DFT results

| crystal | space group | system | theory | remark | uniaxial normal stress (compression negative) [GPa] |
|---|---|---|---|---|---|
| Pb₃CdSeTe₃ | Pmmm | uniaxial strain ∥ [010]: -1.2% | DFT (LDA) | - | -1.588 |
| Ge₂Sc₂Te₅ | P3̄m1 | uniaxial strain ∥ [0001]: +1.5% | DFT (LDA) | - | 0.785 |
| ScCu2PS2 | I4/mmm | -1% uniaxial strain along [100] | DFT-PBEsol | doubtful | -0.975 |
| FeCoO2 | P3m1 | +1.5% uniaxial strain along [0001] | DFT-PBEsol | doubtful | 1.085 |